CdZnTe2 (space group R3m) was studied in r2SCAN+rVV10, where its pressure derivative of the band gap equals 66.4 meV/GPa, its calculated change in band gap per unit volumetric strain equals -3.07 eV, its calculated slope of the minimum direct gap vs. ln(V/V0) equals -3.07 eV and its bulk modulus B equals 46.2 GPa. TiVO4 (space group P2/c) was studied in r2SCAN+U, where its pressure derivative of the band gap equals -5.9 meV/GPa, its calculated change in band gap per unit volumetric strain equals 1.40 eV, its calculated slope of the minimum direct gap vs. ln(V/V0) equals 0.63 eV, its d(log moment)/d(log volume) equals 0.60 and its bulk modulus B equals 238 GPa. Within r2SCAN+rVV10, Ba2PH (space group P2_1/c) is found to have a pressure derivative of the band gap of -25.2 meV/GPa, a calculated change in band gap per unit volumetric strain of 0.79 eV, a calculated slope of the minimum direct gap vs. ln(V/V0) of 0.79 eV and a bulk modulus B of 31.3 GPa. Within r2SCAN+rVV10, C12H14Cl4CuF2N2 (space group P21/c) is found to have a pressure derivative of the band gap of -198 meV/GPa, a calculated change in band gap per unit volumetric strain of 2.60 eV, a calculated slope of the minimum direct gap vs. ln(V/V0) of 3.20 eV and a bulk modulus B of 13.1 GPa.